Simulation summary

Crystal, Case, Method, Remark, Result
gas-phase reaction Mo(iPr-amd)3 + H2 → MoH(iPr-amd)2 + HiPr-amd, "iPr-amd: N,N'-diisopropylacetamidinato", ωB97M-V//PBE0-D3(BJ), not checked against measurements; the saddle lies below the separated products; oxidative addition wasn't searched, "activation enthalpy at 298 K (one step, from separated reactants) 102.4 kJ/mol; Gibbs energy of activation at 298 K and 1 bar (one step, from separated reactants) 141 kJ/mol; Gibbs energy of activation at 500 K and 1 bar (one step, from separated reactants) 167 kJ/mol; Gibbs energy of activation at 700 K and 1 bar (one step, from separated reactants) 192 kJ/mol"
the gas-phase reaction HfCp2Cl2 + Si(NH2)4 → Hf(NHSi(NH2)3)CpCl2 + CpH, second reactant: a molecular model of an amino group; surface modeled: silicon nitride, r2SCAN-D4//ωB97X-D3(BJ), "not checked against measurements; another of the model's groups binds in the highest saddle, which may lie too low", "activation enthalpy at 298 K (from separated reactants, singlet path) 54.7 kJ/mol"
gas-phase reaction PbH2 → Pb + H2, -, ωB97M(2)//PBE0-D3(BJ), not checked against measurements; the products need a change of spin, activation enthalpy at 298 K (one step) 92.8 kJ/mol
gas-phase reaction SeH(vinyl) → Se + C2H4, -, ωB97M(2)//PBE0-D3(BJ), not checked against measurements; the products need a change of spin, activation enthalpy at 298 K (one step) 195.4 kJ/mol
the gas-phase protolysis MoCl5 + H2O2 → Mo(OOH)Cl4 + HCl, -, CCSD(T)//ωB97X-D3(BJ), "the same calculation in ωB97M-V missed its lab check on activation energies; its basis overbinds saddles with such heavy atoms, so the barrier is probably too low", "activation enthalpy at 298 K (from separated reactants, doublet path) 20.6 kJ/mol"
the gas-phase abstraction Rh(cod)Cp + OH → Rh(cyclo[CH2CH2CHCHCH2CHCHCH])Cp + H2O, "cod: 1,5-cyclooctadiene", PBE0-D3(BJ)//ωB97X-D3(BJ), the same calculation in ωB97M-V missed its lab check on activation energies, "activation enthalpy at 298 K (from separated reactants, doublet path) -1.5 kJ/mol"
gas-phase reaction RuCp2 + Si(NH2)4 → Ru(NHSi(NH2)3)Cp + CpH, second reactant: a molecular model of an amino group; surface modeled: silicon nitride, r2SCAN-D4//ωB97X-D3(BJ), "not checked against measurements; the saddle lies below the separated products; another of the model's groups binds in the highest saddle, which may lie too low", "activation enthalpy at 298 K (from separated reactants, singlet path) 166.7 kJ/mol"
gas-phase reaction GeMe3(nPr) → GeHMe3 + propene, -, CCSD(T)//PBE0-D3(BJ), not checked against measurements, activation enthalpy at 298 K (one step) 380.2 kJ/mol
the gas-phase reaction Mo(NMe2)4 + H2O → Mo(NMe2)3(OH) + HNMe2, -, r2SCAN-D4//PBE0-D3(BJ), not checked against measurements; the barrier from the reactants' complex may be much higher, "activation enthalpy at 298 K (one step, from separated reactants) 0.7 kJ/mol"
the gas-phase reaction Ge(OiPr)4 + HF → GeF(OiPr)3 + iPrOH, -, ωB97M-V//PBE0-D3(BJ), not checked against measurements; the barrier from the reactants' complex may be much higher, "activation enthalpy at 298 K (one step, from separated reactants) 21.0 kJ/mol; Gibbs energy of activation at 298 K and 1 bar (one step, from separated reactants) 63 kJ/mol; Gibbs energy of activation at 500 K and 1 bar (one step, from separated reactants) 92 kJ/mol; Gibbs energy of activation at 700 K and 1 bar (one step, from separated reactants) 121 kJ/mol"
gas-phase reaction Si5H12 + NH3 → Si(SiH3)3(NH2) + SiH4, -, CCSD(T)//PBE0-D3(BJ), not checked against measurements; the barrier from the reactants' complex may be much higher, "activation enthalpy at 298 K (one step, from separated reactants) 174.8 kJ/mol"
gas-phase reaction SiH3(OSiMe3) → SiH2 + SiMe3(OH), -, CCSD(T)//PBE0-D3(BJ), not checked against measurements, activation enthalpy at 298 K (one step) 337.6 kJ/mol